Within HSE06 on r²SCAN geometries, an O atom (bonded to 3 In; 2.46 Å from the defect) at interstitial H (charge +1; as a hydroxyl; nearest metals In at 2.6 Å, In at 2.6 Å, In at 2.7 Å, In at 3.1 Å and In at 3.3 Å) in a-In2O3 (remark: such values missed their lab check; a learned potential made the glass) is found to have a NQCC C_Q for ¹⁷O of 5.05 MHz.
An O atom (bonded to 1 In, 1 Ga and 1 Zn; 3.93 Å from the defect) at an O vacancy holding one H (charge +1; as H on metal; the missing O was bonded to 3 In and 1 Zn; nearest metals Zn at 1.8 Å, In at 2.1 Å, In at 2.4 Å, In at 2.5 Å and Ga at 3.6 Å) in a-InGaZnO4 was studied in r2SCAN meta-GGA (remark: such values missed their lab check; a learned potential made the glass), where its NQCC C_Q for ¹⁷O equals 4.45 MHz and its η (EFG) equals 0.43.
Within LAK on r²SCAN geometries, an O atom (bonded to 2 In and 1 Ga; 2.77 Å from the defect) at interstitial H (charge -1; as a hydroxyl; nearest metals Ga at 2.4 Å, Zn at 2.5 Å, In at 2.6 Å, Zn at 2.7 Å and Ga at 3.1 Å) in amorphous oxide with a metal composition of In:Ga:Zn = 2:1:1 (remark: such values missed their lab check; a learned potential made the glass; metals trap two of the electrons, and in HSE06 such forms are almost never as stable as charge +1; includes a lasting rearrangement of the glass) is found to have a NQCC C_Q for ¹⁷O of 4.27 MHz.
Within LAK on r²SCAN geometries, an O atom (bonded to 1 In and 2 Ga; to 2 In and 2 Ga without the defect; 2.77 Å from the defect) at an O vacancy (charge +2; the missing O was bonded to 2 In and 2 Ga; nearest metals Ga at 2.2 Å, In at 2.3 Å, In at 2.5 Å, Ga at 2.8 Å and Zn at 3.3 Å) in amorphous oxide with a metal composition of In:Ga:Zn = 4:1:1 (remark: such values missed their lab check; a learned potential made the glass; includes a lasting rearrangement of the glass) is found to have a NQCC C_Q for ¹⁷O of 3.61 MHz.
An O atom (bonded to 4 In; 4.00 Å from the defect) at an O vacancy (charge 0; the missing O was bonded to 3 In; nearest metals In at 1.9 Å, In at 2.5 Å, In at 2.5 Å, In at 3.1 Å and In at 3.3 Å) in amorphous In-Zn mixed oxide with a molar In-to-Zn ratio of 5:1 was studied in HSE06 on r²SCAN geometries (remark: such values missed their lab check; a learned potential made the glass; it may ionize in a larger cell), where its NQCC C_Q for ¹⁷O equals 2.77 MHz.
An O atom (bonded to 4 In; 3.93 Å from the defect) at interstitial H (charge +1; as a hydroxyl; nearest metals In at 2.5 Å, In at 2.6 Å, In at 2.8 Å, In at 2.9 Å and In at 2.9 Å) in amorphous In-Ga mixed oxide with a molar In-to-Ga ratio of 3:1 was studied in HSE06 on r²SCAN geometries (remark: such values missed their lab check; a learned potential made the glass), where its NQCC C_Q for ¹⁷O equals 4.46 MHz.
An O atom (bonded to 3 Ga; 3.63 Å from the defect) at interstitial H (charge -1; as a hydroxyl; nearest metals Ga at 2.2 Å, Ga at 2.7 Å, Ga at 3.0 Å, Ga at 3.2 Å and Ga at 3.3 Å) in a-Ga2O3 was studied in LAK on r²SCAN geometries (remark: such values missed their lab check; a learned potential made the glass; metals trap two of the electrons, and in HSE06 such forms are almost never as stable as charge +1; includes a lasting rearrangement of the glass), where its NQCC C_Q for ¹⁷O equals 2.99 MHz.